Calculated properties

trimethylgermanium dimethylamide (150 °C) by B3LYP-D3(BJ) -> ETS on oxide 0.00 eV, reaction energy E_rxn on the oxide substrate -0.65 eV
methylmethoxysilane at a temperature of 200 °C by our DFT code (PBE-D3) -> ETS on oxide 0.68 eV, reaction energy E_rxn on the oxide substrate -0.17 eV, log10 hole-coating exposure (Pa·s) 9.30, log10 fractional coverage, slower-reacting surface -2.05
(dimethylamino)difluorosilane at 450 °C by our DFT code (PBE-D3) -> ETS on oxide 0.16 eV, reaction energy E_rxn on the oxide substrate -0.54 eV, log10 selectivity towards oxide 2.76, log10 hole-coating exposure (Pa·s) 3.25, log10 fractional coverage, slower-reacting surface -2.27
GeCl3(N(CC(F)(F)F)CC(F)(F)F), 100 °C by PySCF (B3LYP, small basis) -> ETS on oxide 0.70 eV, reaction energy E_rxn on the oxide substrate -0.44 eV, log10 selectivity towards oxide -4.63